GFN1-xTB (tight binding) run on ordered Ge0.25Si0.75 [P3m1], -1.2% biaxial strain in the (0001) plane (remark: doubtful) finished: electron effective mass m* = 0.30 m_e
PBE+D3(BJ) run on ordered W0.5Mo0.5S2 [P-6m2], +5.4% shear strain between [1-100] and [0001] finished: directional harmonic mean hole mass ⟨1/mh*⟩⁻¹ = 0.672 m_e, strain energy = 3.051 meV/atom, shear stress = 0.857 GPa
PBE+D3(BJ) run on ordered W0.5Mo0.5SeTe [P3m1], -1.6% uniaxial strain along [1-100] finished: average strain perpendicular to the loading direction = 0.286 %
GGA-PBEsol run on Ir2Pb2O7 pyrochlore, +2% biaxial strain in the (111) plane, other dimensions held finished: strain energy = 11.50 meV/atom, mean in-plane stress σ∥ (positive = tensile) = 7.617 GPa
GGA-PBEsol run on HfO2 [C2/m] finished: calculated direct gap Eg,dir = 5.243 eV [measured: HfO2 (phase not stated): smallest direct gap = 5.9 eV]
HSE06@PBE run on InAlO3 [R32] finished: calculated direct gap Eg,dir = 4.205 eV
GGA-PBE run on Ru3Ni [P-6m2], +2% biaxial strain in the (0001) plane (remark: without LO-TO splitting) finished: highest Γ-point phonon frequency = 269 cm^-1
PBE+D3(BJ) run on Mo3TaS6Se2 [P3m1], -4.5% biaxial strain in the (0001) plane, other dimensions held finished: mean nearest-neighbor separation = 2.408 Å, distance from molybdenum to the closest atom in its first coordination shell = 2.371 Å, maximum distance from Mo to its first-shell neighbors = 2.503 Å
r²SCAN run on NbWSe4, 2D form finished: cell parameter a = 3.408 Å, unit-cell parameter b = 5.894 Å, mean nearest-neighbor separation = 2.549 Å, vertical height h between the lowest and highest atoms = 3.382 Å
GGA-PBEsol run on Ag9InSn2 [P2] finished: DOS within ~0.4 eV of EF = 0.286 states/eV per atom
GGA-PBEsol run on LiNbO3-type TiFeO3, +2.25% biaxial strain in the (0001) plane finished: lattice strain perpendicular to the (0001) planes = -2.320 %
r²SCAN run on Zr2VN3 [C2/m] finished: DOS within ~0.4 eV of EF = 0.263 states/eV per atom, largest atomic spin magnetic moment = 2.039 μ_B
PET-MAD-S 1.6 (machine-learned potential) run on Ca4PBiO [I4mm], +0.5% biaxial strain in the (100) plane (remark: without LO-TO splitting) finished: highest Γ-point phonon frequency = 388 cm^-1
GGA-PBEsol run on LiPt4PBi2 [P4/mmm] finished: theoretical density = 10.82 g cm⁻³, mean nearest-neighbor separation = 2.567 Å, cell parameter a = 3.882 Å, unit-cell edge length c = 12.59 Å, average distance from the Pt site to its 2 nearest neighbors = 2.420 Å
GGA-PBEsol run on NiPd [P4mm] finished: magnetization M = 0.5 μ_B/atom
PBE+U run on Pb2MnMoO6 [C2/m] finished: cell parameter a = 9.886 Å, unit-cell parameter b = 5.752 Å, unit-cell edge length c = 5.848 Å, lattice angle β of the conventional cell = 125.3 degrees